Calculated properties

amorphous InGaZnO4, O atom (neighbours Ga at 1.85 Å (which has 3 O), Zn at 2.01 Å (4 O), Zn at 2.04 Å (4 O), Zn at 2.12 Å (5 O); 3.21 Å from the defect) at an O vacancy (charge +1; the missing O was bonded to 2 In, 1 Ga and 1 Zn; nearest metals Ga at 1.7 Å, In at 2.4 Å, Zn at 2.6 Å, In at 2.8 Å and Zn at 3.2 Å) by HSE06 on r2SCAN geometries (remark: a learned potential made the glass; this form is never the stable one in HSE06) → spin-up minus spin-down s-electron count in the atomic PAW sphere 0.006 electrons, p-projected spin density integrated over the atomic PAW sphere 0.043 electrons